Computed values

At the LDA level, Ga2Se2S (space group Cm) shows an enthalpy of mixing ΔH_mix from the Cm end members Ga2S3 and Ga2Se3 of 7.550 meV per atom.